Computed values

| formula | space group | case | theory | result |
|---|---|---|---|---|
| KTiO2 | R-3m, rhombohedral | wavelength: 633, thickness: 10 | PBEsol | yellowness b* -5; chroma C* 27; share of sunlight that a flat surface absorbs 62 %; transmittance of daylight through a film 10 nm thick 92 %; width of the hyperbolic range of photon energy 1.48 eV; contrast of the reflectance between polarisations at 633 nm 24 points |
| Na2Pt2B | P4/mbm, tetragonal | wavelength: 633, thickness: 10 | PBEsol | yellowness b* -16; chroma C* 16; share of sunlight that a flat surface absorbs 59 %; transmittance of daylight through a film 10 nm thick 54 %; width of the hyperbolic range of photon energy 0.38 eV; contrast of the reflectance between polarisations at 633 nm 21 points |
| Sr2MgCd2 | Immm, orthorhombic | wavelength: 350, thickness: 10 | PBEsol | yellowness b* 11; chroma C* 12; share of sunlight that a flat surface absorbs 27 %; transmittance of daylight through a film 10 nm thick 55 %; width of the hyperbolic range of photon energy 0.00 eV; contrast of the reflectance between polarisations at 350 nm 4 points |
| UTc3C | Pm-3m | wavelength: 633, thickness: 10 | PBEsol | yellowness b* 2; chroma C* 3; share of sunlight that a flat surface absorbs 36 %; transmittance of daylight through a film 10 nm thick 12 %; width of the hyperbolic range of photon energy 0.00 eV; contrast of the reflectance between polarisations at 633 nm 0 points |
| LiMg2Ga2 | P4/m, tetragonal | wavelength: 250, thickness: 10 | PBEsol | yellowness b* -2; chroma C* 2; share of sunlight that a flat surface absorbs 20 %; transmittance of daylight through a film 10 nm thick 18 %; width of the hyperbolic range of photon energy 0.00 eV; contrast of the reflectance between polarisations at 250 nm 1 points |
| Ba2BiSb2 | Immm, orthorhombic | wavelength: 1550, thickness: 10 | PBEsol | yellowness b* -2; chroma C* 2; share of sunlight that a flat surface absorbs 50 %; transmittance of daylight through a film 10 nm thick 29 %; width of the hyperbolic range of photon energy 0.13 eV; contrast of the reflectance between polarisations at 1550 nm 57 points |
| IrPd3Pt4P | Cmcm, orthorhombic | wavelength: 633, thickness: 10 | PBEsol | yellowness b* 4; chroma C* 4; share of sunlight that a flat surface absorbs 29 %; transmittance of daylight through a film 10 nm thick 17 %; width of the hyperbolic range of photon energy 0.00 eV; contrast of the reflectance between polarisations at 633 nm 7 points |
| Na3SbF2 | P-3m1, trigonal | wavelength: 633, thickness: 10 | r2SCAN | yellowness b* -6; chroma C* 17; share of sunlight that a flat surface absorbs 45 %; share of daylight that a film 10 nm thick passes 57 %; width of the hyperbolic range of photon energy 1.57 eV |
| Li2BaBi2 | I4/mmm | wavelength: 633, thickness: 10 | r2SCAN | yellowness b* -21; chroma C* 25; share of sunlight that a flat surface absorbs 49 %; share of daylight that a film 10 nm thick passes 75 %; width of the hyperbolic range of photon energy 1.27 eV |
| CaGaAl | Pnma | wavelength: 260, thickness: 10 | r2SCAN | yellowness b* -4; chroma C* 4; share of sunlight that a flat surface absorbs 43 %; transmittance of daylight through a film 10 nm thick 14 %; width of the hyperbolic range of photon energy 0.00 eV; contrast of the reflectance between polarisations at 260 nm 5 points |
| Zr4TiTe4 | I4/m, tetragonal | wavelength: 633, thickness: 10 | r2SCAN | yellowness b* 6; chroma C* 7; share of sunlight that a flat surface absorbs 49 %; transmittance of daylight through a film 10 nm thick 38 %; width of the hyperbolic range of photon energy 0.00 eV; contrast of the reflectance between polarisations at 633 nm 9 points |
| K2Ba2Pt | R-3m, rhombohedral | wavelength: 633, thickness: 10 | r2SCAN | yellowness b* 30; chroma C* 30; share of sunlight that a flat surface absorbs 47 %; share of daylight that a film 10 nm thick passes 74 %; width of the hyperbolic range of photon energy 0.00 eV |